Simulation summary

According to rVV10, C26H12F6P2S4 (P-1) (remark: doubtful) has a CBM effective mass of 3.62 m₀.

According to r²SCAN, La4Pt2Pd2As3P (C2) (ε_biax = +2% in the (001) plane) has a mean in-plane normal stress in the tension-positive convention of 4.459 GPa.

At the r²SCAN level, Cd7S2Se2Te3 (R-3m) shows a formation energy of -0.5 eV/atom.

At the r²SCAN level, Au2Co2TeO6 (C2/m) (ε_biax = +3% in the (010) plane) shows a net magnetization of 0.5 μB per atom.